DFT results

amorphous InGaZnO4 quenched at 3 K/ps, In atom (bonded to 5 O; to 6 O without the defect; 2.32 Å from the defect) at an O vacancy holding one H (charge +1; as H on metal; the missing O was bonded to 3 In; nearest metals In at 1.9 Å, In at 2.2 Å, In at 2.3 Å, Ga at 2.9 Å and Ga at 3.5 Å) by LAK on r2SCAN geometries (remark: such values missed their lab check, which had only other elements; a learned potential made the glass) -> C_Q (e²qQ/h) of ¹¹⁵In 191 MHz